formula	theory	remark	ΔE_seg (reference: most stable solute site in bulk Cu, negative = segregation favored) [eV]
Cl diffusion along the Σ7 (111) twist grain boundary in fcc Cu	r2SCAN meta-GGA	this method missed its lab check	-0.60